{"formula": "ZrPdPtSi₂", "sg": "I-4m2, #119", "xc": "r2SCAN", "enthalpy of formation [eV atom⁻¹]": -0.9}
{"formula": "HfSnS4", "sg": "C2/m", "xc": "r2SCAN+D3(BJ)", "theoretical band gap [eV]": 0.4}
{"formula": "FeRuAlP", "sg": "Pmm2, #25", "case": "m/n superlattice, m = 1, n = 1", "xc": "PBEsol", "net spin moment [μB per atom]": 0.2}
{"formula": "In₂SbAs", "sg": "P4/mmm, #123", "case": "m/n superlattice, m = 1, n = 1", "xc": "r2SCAN", "D_calc [g cm⁻³]": 6.875, "average nearest-neighbor distance [angstrom]": 2.946, "lattice constant a [angstrom]": 4.181, "length of lattice vector c [angstrom]": 5.891, "As–neighbour distance averaged over the 6 closest atoms [angstrom]": 2.953, "Sb–neighbour distance averaged over the 6 closest atoms [angstrom]": 2.953}
{"formula": "Zr₈Cu₂AsP", "sg": "P422, #89", "case": "m/n superlattice, m = 1, n = 1", "xc": "MS-B86bl", "remark": "doubtful: it includes the strain energy of another functional's geometry", "enthalpy of formation [eV atom⁻¹]": -0.6}
{"formula": "CaLaSe2", "sg": "P4/mmm", "xc": "PBEsol", "volume [Å³ per atom]": 26}
{"formula": "Ni3GeTe2", "case": "sheet, two layers, parallel, Te over Te", "xc": "r2SCAN+D3(BJ)", "near-Fermi-level density of states (DOS, window half-width ≈ 0.2 eV) [states/eV per atom]": 0.527, "adhesion energy between the two layers [J/m2]": 0.381}
{"formula": "La₄Au₃Ga", "sg": "Pmm2, #25", "xc": "PBEsol", "volume [Å³ per atom]": 27}